Simulation summary

According to ωB97M-V//r²SCAN+rVV10, the reaction SiH2Cl* + H* → SiH2* + HCl(g) (elimination from an adsorbed fragment; the group's Cl leaves with the other site's H) at the two atoms of one dimer (Ge-SiH2Cl and Ge-H) on H/Ge(001)-(2×1), H-covered everywhere but the reaction site (2.56 nm² supercell) (remark: not checked against measurements; the path's product lies well above the lowest) has a reaction energy with products at infinite separation of 2.76 eV, a reaction energy with products still adsorbed of 2.53 eV and an energy required to desorb the gaseous product of 0.23 eV.
According to DD-r²SCAN, Al on Zr's site next to interstitial H in HfZrO4 (Pc) (net spin 1 μB at charge -1 and 0 μB at charge -2, in a metastable form at charge -2) (remark: one charge is never the lowest (negative U); the host also self-traps holes; such values missed their lab check) has a FWHM at 0 K of the luminescence from hole capture by a centre of charge -2 of 0.50 eV.
According to LAK on r²SCAN geometries, C-doped AlSb (F-43m, 6.25% of Sb sites substituted, 1.1×10²¹ cm⁻³) (regular array of uncharged dopant atoms, r2SCAN+rVV10-optimized cell of the undoped host, spin-orbit effects omitted) (remark: not checked against measurements) has a carrier group velocity at the Fermi surface divided by that of the pristine host band, corrected for the array's zone folding of 0.98, a Fermi-surface spectral weight of the unfolded band of 80 %, a proportion of the band's wavefunction weight on C sites at E = EF of 0.7 % and a site-projected band weight at the Fermi surface (replaced atom, before doping) of 5.3 %.
According to r2SCAN, an O atom (bonded to 4 In; 3.95 Å from the defect) at an O vacancy holding one H (charge +1; as H on metal; the missing O was bonded to 1 In, 1 Ga and 1 Zn; nearest metals Ga at 1.8 Å, Zn at 2.0 Å, In at 2.2 Å, In at 3.3 Å and In at 3.7 Å) in amorphous In-Ga-Zn oxide (In:Ga:Zn = 10:1:1) (remark: such values missed their lab check; a learned potential made the glass; the structure isn't a minimum in HSE06) has a ¹⁷O quadrupolar coupling constant C_Q of -3.58 MHz and an EFG asymmetry parameter η of 0.72.
According to r²SCAN+rVV10, the etch step CH2F2(g) → CH2F (on 1 O) + F (on 1 W) (CH2F2 breaking its C-F bond) on bare m-WO3(001) surface (1.08 nm² supercell) (remark: not checked against measurements) has an initial-state adsorption energy E_ads (negative values indicate binding) of -0.64 eV and a ΔE from the separated reactants to the product of -0.64 eV.
According to r2SCAN, the Zn(Ti) defect in anatase (titanium(IV) oxide) (charge 0, atom: Zn with 5 O at 1.94 to 2.15 Å, part of the defect) (remark: metastable, as the same atoms form a lower defect) has a Zn Bader charge q (ground state) of 1.42 e.
At the r2SCAN level, an O atom (bonded to 2 Ga and 1 Zn; 2.81 Å from the defect) at interstitial H (charge -1; as H on metal; nearest metals Zn at 1.6 Å, Zn at 1.8 Å, Ga at 3.1 Å, Ga at 3.2 Å and Zn at 3.3 Å) in amorphous Ga-Zn-O with Ga:Zn = 1:1 (remark: such values missed their lab check; a learned potential made the glass; usually not the lowest form at this charge) shows a ¹⁷O quadrupolar coupling constant C_Q of 5.90 MHz and an EFG asymmetry parameter η of 0.73.
According to r²SCAN-D4/SMD//B3LYP-D4, the aqueous oxidation of the Ge-Ge bond of Ge(OH)2-Ge on an edge of a ten-atom cage cut from germanium and capped with H, as on a (100) face (a cluster model of germanium) by peracetic acid (3 further explicit waters, etchant at 1 mol/L, multistep oxidation) (remark: this method missed its lab check; the change with temperature is unreliable; B3LYP-D4 and ωB97M-V disagree, so the saddle may be misplaced; ωB97M-V's barriers for Ge and SiGe are far above those from measured etch rates) has a lg(k/s⁻¹) per bond from Eyring theory at 80 °C and c(etchant) = 1 mol/L of 2.2.
According to HSE06 ΔSCF on r²SCAN geometries, an O atom (neighbours Ga at 1.86 Å (which has 4 O), Ga at 1.89 Å (4 O), Ga at 1.98 Å (3 O); 3.29 Å from the defect) at an O vacancy (charge 0; the missing O was bonded to 2 In, 1 Ga and 1 Zn; nearest metals In at 1.7 Å, Ga at 1.8 Å, In at 2.7 Å, Zn at 2.7 Å and Ga at 3.6 Å) in In-Ga-Zn oxide (amorphous, 3:1:2 metal atomic ratio) (remark: not checked against measurements; a learned potential made the glass) has an O 1s binding energy relative to the average for oxygen in the defect-free film of 0.74 eV.
According to r²SCAN+rVV10, a rearranged form of bare monoclinic ZrO2(001), after replacing 5.6 O per nm² by S (1.07 nm² supercell) (remark: a rebuilt layer, which a real surface needn't reach) has a total number of ruptured back bonds in the cell of 2.
At the HSE06 ΔSCF on r²SCAN+rVV10 geometries level, a surface Hf atom (bonded to 7 O, and to Br of the adsorbate; 2.2 Å below the adsorbate-free surface's top heavy atom; one of 2 alike) beside intact adsorbed SiBr4 on hydroxyl-covered monoclinic HfO2(-111) with OH densities of 2.3 nm⁻² (terminal) and 2.3 nm⁻² (bridging) (adsorbate coverage of 0.76 per nm²) (remark: its lab check passed, but had no case like this; partly dissociated, with a bond stretched by over 18%; its calibration, in a metal, may not carry over; at best metastable, as a reacted form is lower; less sure for a transition metal in a compound) shows a Hf 4f7/2 binding energy (referenced to the vacuum level of the adsorbate-free surface, calibrated to one measured line) of 21.46 eV.
According to PW6B95-D3(BJ)//ωB97X-D3(BJ), the product adduct in the gas-phase ligand-exchange reaction of NbI5 with Al(C2H5)3 to give Nb(C2H5)I4 and Al(C2H5)2I (total electron spin 0) (remark: not checked against measurements) has an enthalpy relative to the separated reactants at 298 K of -129.5 kJ mol⁻¹.
At the LAK with a full core hole on r²SCAN geometries level, an O atom (of a hydroxyl; neighbours Ga at 1.91 Å (which has 5 O), In at 2.32 Å (6 O); H at 0.973 Å; 0.97 Å from the defect) at interstitial H (charge +1; as a hydroxyl; nearest metals Ga at 2.4 Å, In at 2.7 Å, Ga at 2.8 Å, Ga at 3.0 Å and In at 3.2 Å) in amorphous In-Ga oxide (In:Ga = 2:1) (1 eV broadening, energy scale calibrated to ZnO's measured peak) (remark: such values missed their lab check; a learned potential made the glass) shows an oxygen K-edge XAS onset (0.25 Mb cross-section threshold) of 533.59 eV, a centroid energy of the O K-edge absorption spectrum between 528 and 548 eV of 539.20 eV, an O K-edge NEXAFS peak position (1st of 2) of 536.4 eV and a photon energy of O K-edge absorption peak 2 of 2 of 539.6 eV.
According to transition-state theory with Eckart tunneling on ωB97M-V//ωB97X-D3(BJ), gas-phase GeH4 activation by CuCl through oxidative addition to yield CuH(GeH3)Cl (remark: this method missed its lab check on rates; needs a change of spin, so may be far slower; may be far slower at low pressure; a path in another spin may be far faster) has a log10 of the high-pressure-limit rate constant (cm³ molecule⁻¹ s⁻¹) for the triplet pathway at 100 °C of -47.1, a log10 of the high-pressure-limit rate constant (cm³ molecule⁻¹ s⁻¹) for the triplet pathway at 200 °C of -39.4, a log10 of the high-pressure-limit rate constant (cm³ molecule⁻¹ s⁻¹) for the triplet pathway at 300 °C of -34.3 and a log10 of the high-pressure-limit rate constant (cm³ molecule⁻¹ s⁻¹) for the triplet pathway at 400 °C of -30.7.
At the HSE06 on r²SCAN geometries level, an In atom (bonded to 5 O; 3.55 Å from the defect) at interstitial H (charge -1; as a hydroxyl; nearest metals In at 2.5 Å, In at 2.6 Å, In at 2.8 Å, In at 3.0 Å and In at 3.3 Å) in amorphous In-Ga-O with In:Ga = 3:1 (remark: such values missed their lab check, which had only other elements; a learned potential made the glass; it may ionize in a larger cell; metals trap two of the electrons, and in HSE06 such forms are almost never as stable as charge +1) shows a ¹¹⁵In quadrupolar coupling constant C_Q of -270 MHz.
According to HSE06, the (V(Ga)–Hf(Ga)) defect complex in monoclinic gallium sesquioxide (4-fold O-coordinated Ga site (mean distance 1.84 Å) and 4-fold O-coordinated Ga site (mean distance 1.84 Å), total magnetic moment 2 μB for q = 0 and 1 μB for q = -1) (remark: it has rearranged away from the named sites; one charge is never the lowest (negative U)) has a trap level Et − Ev (-1/0) of 1.90 eV and a trap depth Ec − Et (-1/0) of 2.31 eV.